First-principles data

With r²SCAN, we obtain for FeTl2 [I41/amd] a magnetic moment of 0.88 Bohr magnetons per atom. With r²SCAN, we obtain for Co4PtNi4 [I4/mmm] (+2.4% [100] uniaxial strain, lateral dimensions fixed) a magnetic moment of 1.19 Bohr magnetons per atom.